Crystal & Space group & Method & Result \\
\hline
Sn₄Te₃S & R3̄m & r²SCAN+rVV10 & interband ε2 (0.5 eV) 12; interband ε2 (0.75 eV) 23; interband ε2 (1 eV) 35; interband ε2 (1.25 eV) 47; interband ε2 (1.5 eV) 61; interband ε2 (2 eV) 49 \\
AgOsLu₂ & Fm3̄m & r2SCAN meta-GGA & interband ε2 (3 eV) 13; interband ε2 (5 eV) 8.4 \\
RuCrV₂ & P4/mmm & r2SCAN meta-GGA & interband ε2 (0.5 eV) 32; interband ε2 (0.75 eV) 28; interband ε2 (1 eV) 31; interband ε2 (1.25 eV) 33; interband ε2 (1.5 eV) 29; interband ε2 (2 eV) 38 \\
V₃Ti₂B₆ & Cmmm & r2SCAN meta-GGA & interband ε2 (3 eV) 17; interband ε2 (5 eV) 11 \\
IrCuZn & P3m1 & r2SCAN meta-GGA & interband ε2 (0.5 eV) 8.3; interband ε2 (0.75 eV) 14; interband ε2 (1 eV) 31; interband ε2 (1.25 eV) 40; interband ε2 (1.5 eV) 30; interband ε2 (2 eV) 30 \\
IrSr₃ & Cmcm & r²SCAN+rVV10 & interband ε2 (3 eV) 7.3; interband ε2 (5 eV) 2.8 \\
ZnAgYCa & P4mm & r2SCAN meta-GGA & interband ε2 (3 eV) 8.1; interband ε2 (5 eV) 4.0 \\
YLa₂Te₄ & Imma & r²SCAN+rVV10 & interband ε2 (3 eV) 5.3; interband ε2 (5 eV) 8.9 \\
In₃CoLa₄ & P4/mmm & r2SCAN meta-GGA & interband ε2 (3 eV) 12; interband ε2 (5 eV) 6.5 \\
PdRu₂La₆Br₃ & C2/m & r²SCAN+rVV10 & interband ε2 (3 eV) 12; interband ε2 (5 eV) 6.1 \\
Ga₂MnNb & P4/mmm & r2SCAN meta-GGA & interband ε2 (3 eV) 15; interband ε2 (5 eV) 11 \\
Y2AuZn3Al4 & P-4m2 & r2SCAN meta-GGA & interband ε2 (3 eV) 18; interband ε2 (5 eV) 6.9 \\
Ca4InBi & P4/mmm & r2SCAN meta-GGA & interband ε2 (0.5 eV) 5.7; interband ε2 (0.75 eV) 5.6; interband ε2 (1 eV) 7.1; interband ε2 (1.25 eV) 9.2; interband ε2 (1.5 eV) 10; interband ε2 (2 eV) 9.0 \\
Pt₁₄NbTi & P4/mmm & r2SCAN meta-GGA & interband ε2 (3 eV) 18; interband ε2 (5 eV) 6.1 \\
MoTaC & P3m1 & r2SCAN meta-GGA & interband ε2 (3 eV) 21; interband ε2 (5 eV) 12 \\
BaNiRhSn2 & I-4m2 & r2SCAN meta-GGA & interband ε2 (3 eV) 6.2; interband ε2 (5 eV) 6.6 \\
RhWP₂ & P6₃/mmc & r2SCAN meta-GGA & interband ε2 (3 eV) 17; interband ε2 (5 eV) 11 \\
Ag5HgSbO6 & P-31c & r2SCAN meta-GGA & interband ε2 (3 eV) 3.7; interband ε2 (5 eV) 4.3 \\
Ga₆IrCoBa₂ & R3̄m & r2SCAN meta-GGA & interband ε2 (0.5 eV) 32; interband ε2 (0.75 eV) 28; interband ε2 (1 eV) 24; interband ε2 (1.25 eV) 25; interband ε2 (1.5 eV) 23; interband ε2 (2 eV) 17 \\
In₃Ir₂Sr & Cmcm & r2SCAN meta-GGA & interband ε2 (0.5 eV) 86; interband ε2 (0.75 eV) 52; interband ε2 (1 eV) 28; interband ε2 (1.25 eV) 18; interband ε2 (1.5 eV) 13; interband ε2 (2 eV) 11 \\
Ta2Fe & I4/mmm & r2SCAN meta-GGA & interband ε2 (3 eV) 22; interband ε2 (5 eV) 12 \\
In₂AuLa₂ & C2/m & r2SCAN meta-GGA & interband ε2 (3 eV) 8.4; interband ε2 (5 eV) 7.5 \\
AuNb₂Ta₆ & C2/m & r2SCAN meta-GGA & interband ε2 (0.5 eV) 132; interband ε2 (0.75 eV) 92; interband ε2 (1 eV) 66; interband ε2 (1.25 eV) 49; interband ε2 (1.5 eV) 40; interband ε2 (2 eV) 24 \\
FeCo2Zn & P4/mmm & r2SCAN meta-GGA & interband ε2 (0.5 eV) 49; interband ε2 (0.75 eV) 39; interband ε2 (1 eV) 38; interband ε2 (1.25 eV) 24; interband ε2 (1.5 eV) 28; interband ε2 (2 eV) 21 \\
Y2AgIn2 & C2/m & r2SCAN meta-GGA & interband ε2 (3 eV) 8.6; interband ε2 (5 eV) 8.3 \\
La₄SiSeS₂ & P2/m & r²SCAN+rVV10 & interband ε2 (0.5 eV) 12; interband ε2 (0.75 eV) 5.5; interband ε2 (1 eV) 3.5; interband ε2 (1.25 eV) 3.8; interband ε2 (1.5 eV) 5.9; interband ε2 (2 eV) 6.1 \\
Ir₂W & Cmcm & r2SCAN meta-GGA & interband ε2 (3 eV) 31; interband ε2 (5 eV) 15 \\
ZnPt₂Mg & I4/mmm & r2SCAN meta-GGA & interband ε2 (3 eV) 10; interband ε2 (5 eV) 6.3 \\
InAu₄La₂Ge₃ & P4̄m2 & r2SCAN meta-GGA & interband ε2 (3 eV) 14; interband ε2 (5 eV) 7.3 \\
Ta₃TiGe₂C₂ & P3m1 & r2SCAN meta-GGA & interband ε2 (0.5 eV) 61; interband ε2 (0.75 eV) 45; interband ε2 (1 eV) 33; interband ε2 (1.25 eV) 30; interband ε2 (1.5 eV) 29; interband ε2 (2 eV) 18 \\
Ca2ScPt4Ge3 & P-4m2 & r2SCAN meta-GGA & interband ε2 (3 eV) 10; interband ε2 (5 eV) 7.6 \\
AuPd₂Zr & Pmmn & r2SCAN meta-GGA & interband ε2 (0.5 eV) 26; interband ε2 (0.75 eV) 20; interband ε2 (1 eV) 20; interband ε2 (1.25 eV) 16; interband ε2 (1.5 eV) 16; interband ε2 (2 eV) 19 \\